Q: What does r2SCAN give for As substituting for Si at the Σ19 (331)[1-10] symmetric tilt grain boundary in diamond-cubic Si (substituting on the most open Si site, charge 0, one solute atom per 0.97 nm²) (remark: not checked against measurements; a carrier is delocalized, so it depends on the cell's size)?
A: The segregation energy from substitutional solution in bulk silicon (negative when the solute is bound) is 0.00 eV.